[MS2] Br₂Cl₂Cs₂F₂Si (space group Fmmm) (remark: doubtful: it includes the strain energy of another functional's geometry): E_form = -2.05 eV/atom
[DFT (PBEsol)] PRu₂SiSr (space group I4mm): E_form = -0.84 eV/atom
[hybrid DFT (HSE06)] Pt7ZnCu (space group P312): E_form = -0.27 eV/atom
[DFT-LDA] AuNb₂ (space group P4/nmm) (remark: doubtful: it includes the strain energy of another functional's geometry): E_form = -0.11 eV/atom